Task: estimate the r²SCAN result for Va_V (q = 0) in ordered Hf0.5Zr0.5V2 in F-43m, no. 216 (24-site supercell).
Answer: mean outward shift of the defect site's first shell of neighbours -0.183 Å and largest shift of a host atom 0.220 Å